1. Mg<sub>2</sub>PtO<sub>4</sub> (space group Imma): PET-MAD-S 1.6 (machine-learned potential) mean lattice thermal conductivity at 300 K 38.17 W/(m K), mean lattice thermal conductivity at 300 K with a single isotope of each element 39.05 W/(m K)